r2SCAN+rVV10 gives an unsupported (110) slab of rutile GeO₂ (space group P42/mnm) containing 6 cation layers (2×1 cell with bare faces: 1 Hf substituted for Ge, 36 Å² cell, dopant layer = 2nd cation layer from the surface) (remark: not checked against measurements) a mean Hf ECoN of 5.9, a ⟨d_bond⟩ of Hf of 2.018 Å, a mean Hf Bader charge of 2.66 e and an avg. bond-vector change (far from dopants) of 0.00 Å.